DFT results

At the hybrid DFT (HSE06) level, FeCo2GeO6 in No. 146 shows a computed Eg (direct) of 3.07 eV.